C in Fd-3m, F on C's site, in its lowest form at each charge by DFT (r2SCAN) -> E(0/1−) - E_VBM 2.97 eV, dε(0/-1)/dP, referenced to the VBM 2 meV/GPa, pressure coefficient of the (0/-1) transition level relative to the conduction band, as depth below the CBM 3 meV/GPa
4H-silicon carbide, point defect Ba(C), lattice site of multiplicity 2 and Wyckoff letter b, bonded to 4 Si, bond lengths averaging 1.88 Å by r2SCAN with HSE06 band edges (remark: the host's gap may be too narrow) -> E(0/1−) - E_VBM 2.45 eV, E_CBM - E(0/1−) 0.69 eV, E(1−/2−) - E_VBM 2.73 eV, E_CBM - E(1−/2−) 0.41 eV
ferroelectric orthorhombic hafnium oxide, point defect Li(Hf) by hybrid DFT (HSE06) (remark: a charge may not be stable; the host's gap may be too narrow) -> E(1+/0) - E_VBM 1.06 eV, E_CBM - E(1+/0) 5.01 eV, E(0/1−) - E_VBM 1.11 eV, E_CBM - E(0/1−) 4.97 eV
indium gallium zinc oxide in R3m, #160, point defect Ir(Ga) by hybrid DFT (HSE06) (remark: spin-orbit coupling matters here, and is left out; less sure for a partly filled d or f shell; a charge may not be stable; the host's gap may be too narrow) -> E(0/1−) - E_VBM 3.00 eV, E_CBM - E(0/1−) 0.03 eV
Nb_Mo–H_ad defect pair in a free-standing trigonal-prismatic (2H) MoS2 monolayer by hybrid DFT (HSE06) (remark: the same atoms are lower as another defect; such values missed their lab check) -> E(0/1−) - E_VBM 2.27 eV, E_CBM - E(0/1−) -0.05 eV, absolute (0/-1) transition level (vacuum level = 0) -4.11 eV
freestanding 1T-HfS2 monolayer with one Pt adatom by hybrid DFT (HSE06) (remark: such values missed their lab check) -> E(2+/1+) - E_VBM -0.04 eV, E_CBM - E(2+/1+) 2.23 eV, absolute (+2/+1) transition level (vacuum level = 0) -7.10 eV, E(1+/0) - E_VBM 0.31 eV, E_CBM - E(1+/0) 1.87 eV, absolute (+1/0) transition level (vacuum level = 0) -6.75 eV
zincblende gallium arsenide in F-43m, #216, point defect Cu(Ga), ground-state configuration in each charge state by hybrid DFT (HSE06) -> E(1−/2−) - E_VBM 0.50 eV, dε(-1/-2)/dP, referenced to the VBM 8 meV/GPa, pressure coefficient of the (-1/-2) transition level relative to the conduction band, as depth below the CBM 109 meV/GPa [expt.: GaAs (F-43m): defect level above the valence band = 0.47 eV (for Cu, double acceptor, second ionization level)]
β-Si3N4 in P63/m, Pb on Si's site, in its lowest form at each charge by hybrid DFT (HSE06) (remark: not checked against measurements) -> E(0/2−) - E_VBM 3.21 eV, dε(0/-2)/dP, referenced to the VBM -9 meV/GPa, pressure coefficient of the (0/-2) transition level relative to the conduction band, as depth below the CBM 22 meV/GPa
low quartz (silica), (P(Si) + O(i)) complex, ground-state configuration in each charge state by hybrid DFT (HSE06) (remark: not checked against measurements) -> E(1+/0) - E_VBM 2.79 eV, dε(+1/0)/dP, referenced to the VBM -5 meV/GPa, pressure coefficient of the (+1/0) transition level relative to the conduction band, as depth below the CBM 110 meV/GPa
diamond-cubic germanium in Fd-3m, #227, (V(Ge) + F(i)) complex, net magnetization 0 μB (q = +1), 1 μB (q = 0) by DFT (r2SCAN) (remark: one charge would lose its carrier to a band; this method missed its lab check) -> E(1+/0) - E_VBM -0.10 eV, E_CBM - E(1+/0) 0.54 eV
α-quartz germanium dioxide, point defect Sb(Ge) by r2SCAN with HSE06 band edges (remark: the host's gap may be too narrow; this method missed its lab check) -> E(1+/1−) - E_VBM 3.83 eV, E_CBM - E(1+/1−) 1.65 eV
rutile titanium dioxide, point defect Ga(Ti) by DD-RSH-CAM (remark: this method missed its lab check) -> E(1+/0) - E_VBM 0.59 eV, E_CBM - E(1+/0) 3.49 eV, E(0/1−) - E_VBM 0.93 eV, E_CBM - E(0/1−) 3.16 eV
diamond cubic Si in Fd-3m, interstitial Ti, in its lowest form at each charge by hybrid DFT (HSE06) -> E(1+/0) - E_VBM 1.05 eV, dε(+1/0)/dP, referenced to the VBM -20 meV/GPa, pressure coefficient of the (+1/0) transition level relative to the conduction band, as depth below the CBM 3 meV/GPa [expt.: Si (Fd-3m): defect level above the valence band = 0.89 eV (for Ti, donor (0/+), interstitial)]
bixbyite indium oxide in Ia-3, #206, point defect Sc(In), ground-state configuration in each charge state by DD-r2SCAN (remark: not checked against measurements) -> E(1+/0) - E_VBM 0.62 eV, dε(+1/0)/dP, referenced to the VBM -15 meV/GPa, pressure coefficient of the (+1/0) transition level relative to the conduction band, as depth below the CBM 50 meV/GPa
wurtzite AlN in P63mc, As on N's site, in its lowest form at each charge by DD-r2SCAN (remark: not checked against measurements) -> E(1+/0) - E_VBM 1.74 eV, dε(+1/0)/dP, referenced to the VBM 8 meV/GPa, pressure coefficient of the (+1/0) transition level relative to the conduction band, as depth below the CBM 36 meV/GPa
monoclinic zirconia in P2_1/c, #14, point defect Cu(Zr) by G₀W₀@r2SCAN + r2SCAN relaxation energies (remark: less sure for a partly filled d or f shell; the host's gap may be too narrow; not converged with the cell's size; not checked against measurements) -> E(2+/1+) - E_VBM 0.50 eV, E(2−/3−) - E_VBM 4.67 eV
rhombohedral aluminum fluoride, point defect Ni(i) by DD-RSH-CAM (remark: a lower state may be missing; less sure for a partly filled d or f shell; the host's gap may be too wide; this method missed its lab check) -> E(2+/1+) - E_VBM 9.14 eV, E_CBM - E(2+/1+) 6.38 eV, E(1+/1−) - E_VBM 12.83 eV, E_CBM - E(1+/1−) 2.68 eV, E(1−/2−) - E_VBM 14.62 eV, E_CBM - E(1−/2−) 0.90 eV
Ge on Sn's site beside a vacancy of S in free-standing monolayer 1T-SnS2 by rev-vdW-DF2 (remark: such values missed their lab check) -> E(2+/1+) - E_VBM 0.31 eV, E_CBM - E(2+/1+) 1.18 eV, absolute (+2/+1) transition level (vacuum level = 0) -6.64 eV, E(1+/0) - E_VBM 0.67 eV, E_CBM - E(1+/0) 0.81 eV, absolute (+1/0) transition level (vacuum level = 0) -6.27 eV
alpha-alumina, point defect Rh(i), net magnetization 2 μB (q = +1), 1 μB (q = 0) by HISS (remark: this method missed its lab check) -> E(1+/0) - E_VBM 6.48 eV, E_CBM - E(1+/0) 2.97 eV
cubic boron nitride, point defect V(N), ground-state configuration in each charge state by hybrid DFT (HSE06) (remark: not checked against measurements) -> E(1+/0) - E_VBM 4.64 eV, dε(+1/0)/dP, referenced to the VBM -3 meV/GPa, pressure coefficient of the (+1/0) transition level relative to the conduction band, as depth below the CBM 6 meV/GPa
Si2N2O in Cmc21, interstitial H next to interstitial H, in its lowest form at each charge by DD-r2SCAN (remark: the pair may not be bound; not checked against measurements) -> E(2+/0) - E_VBM 2.56 eV, dε(+2/0)/dP, referenced to the VBM 35 meV/GPa, pressure coefficient of the (+2/0) transition level relative to the conduction band, as depth below the CBM 28 meV/GPa
α-gallium nitride, (As(N) + V(Ga)) complex, ground-state configuration in each charge state by DFT (r2SCAN) (remark: one charge would lose its carrier to a band; not checked against measurements) -> E(2−/3−) - E_VBM 2.61 eV, dε(-2/-3)/dP, referenced to the VBM 27 meV/GPa, pressure coefficient of the (-2/-3) transition level relative to the conduction band, as depth below the CBM 9 meV/GPa
YAG (Y3Al5O12) in Ia-3d, interstitial Mo by r2SCAN with HSE06 band edges (remark: a lower state may be missing; less sure for a partly filled d or f shell; the host's gap may be too narrow) -> E(2+/1+) - E_VBM 4.67 eV, E_CBM - E(2+/1+) 1.59 eV, E(1+/0) - E_VBM 4.97 eV, E_CBM - E(1+/0) 1.28 eV
freestanding 2H-WSe2 (monolayer, 2% biaxial tensile strain) with one Se interstitial inside the sheet by r2SCAN+rVV10 (remark: the same atoms are lower as another defect; such values missed their lab check) -> E(1+/0) - E_VBM 0.51 eV, E_CBM - E(1+/0) 0.95 eV, absolute (+1/0) transition level (vacuum level = 0) -4.93 eV, E(0/1−) - E_VBM 1.61 eV, E_CBM - E(0/1−) -0.16 eV, absolute (0/-1) transition level (vacuum level = 0) -3.83 eV
zinc-blende BP in F-43m, La on B's site by r2SCAN with HSE06 band edges (remark: not converged with the cell's size; less sure for a partly filled d or f shell) -> E(1+/0) - E_VBM 0.65 eV, E_CBM - E(1+/0) 1.31 eV
ScAl7N8 in Cm, interstitial Si, an ordered alloy by G₀W₀@r2SCAN + r2SCAN relaxation energies (remark: a lower state may be missing; not converged with the cell's size; the host's gap may be too narrow; not checked against measurements) -> E(1−/2−) - E_VBM 4.50 eV
I_Se in free-standing monolayer 2H-MoSe2 by dielectric-dependent range-separated hybrid r2SCAN (remark: such values missed their lab check) -> E(1+/0) - E_VBM 1.42 eV, E_CBM - E(1+/0) 1.02 eV, absolute (+1/0) transition level (vacuum level = 0) -4.57 eV, E(0/1−) - E_VBM 2.11 eV, E_CBM - E(0/1−) 0.32 eV, absolute (0/-1) transition level (vacuum level = 0) -3.87 eV